At the optB88-vdW//rev-vdW-DF2 level, the reaction chd* → cyclo[CH2CHCHCHCHCH]* + H* on Rh(111) precovered with 1.9 acac per nm² (1.57 nm² cell, acac: acetylacetonate, chd: 1,3-cyclohexadiene) (remark: the same calculation in rev-vdW-DF2 missed its lab check on clean surfaces' barriers) shows a barrier height from the adsorbed reactant to the transition state of 0.43 eV.
At the r2SCAN+rVV10//rev-vdW-DF2 level, the elementary step CH₃CH₂I* ⟶ C₂H₅* + I* on a Ru(0001) surface precovered with 4-isopropyltoluene at 0.6 nm⁻² (1.59 nm² cell, cymene: p-cymene) (remark: the same calculation in rev-vdW-DF2 missed its lab check on clean surfaces' barriers) shows a barrier height from the adsorbed reactant to the transition state of 0.41 eV and a reverse activation barrier from the separately adsorbed products of 2.14 eV.
At the RPBE//rev-vdW-DF2 level, the reaction HCOOH* → HCO* + OH* on Ir(111) precovered with 1.9 (MeCp) per nm² (1.61 nm² cell) (remark: the reactant is unbound in this method, so this means little) shows a barrier height from the adsorbed reactant to the transition state of 0.56 eV.
According to rev-vdW-DF2, CH₂CC* → CHCC* + H* on Al/Cu-terminated η2-CuAl(001) (axes b < c < a) (remark: this method missed its lab check) has a barrier height from the adsorbed reactant to the transition state of 1.24 eV.